{"formula": "interstitial H near the interface of Al2O3 on As-terminated GaAs(001)", "case": "4.4 Å into the amorphous Al2O3 from interface 1, the upper As-terminated (001) face of GaAs against Al2O3, bonded to 1 O at charge +1, bonded to 1 Al at charge -1", "xc": "HSE06", "remark": "one site in one model; shallow levels aren't counted; its depth differs with its charge", "equilibrium charge state with E_F = E_VBM of GaAs [e]": 1, "stable charge state at the CBM of GaAs [e]": -1}
{"formula": "Ga at the As site near the GaAs(110) interface with HfO₂ on top", "case": "GaAs side of interface 1 (upper (110) face, against HfO₂), 1.1 Å deep, coordinated by 3 Ga + 1 Hf", "xc": "HISS", "remark": "one site in one model; shallow levels aren't counted", "equilibrium charge state with E_F = E_VBM of GaAs [e]": 0.00, "stable charge state at the CBM of GaAs [e]": -2}